DFT results

TiCo4Ir (F-43m)
functional: DFT-r2SCAN
R(450 nm): 58 %
R(550 nm): 57 %
R(633 nm): 59 %
R(650 nm): 59 %